First-principles data

According to DFT (PBEsol), LiAgCl₂ [P4/mmm] has a direction-averaged optical dielectric constant of 4.258 and a polarization-averaged long-wavelength refractive index of 2.063.

At the DFT (PBE) level, ordered Sc₁.₅Al₀.₅YN₃ [C2] shows a direction-averaged optical dielectric constant of 9.989.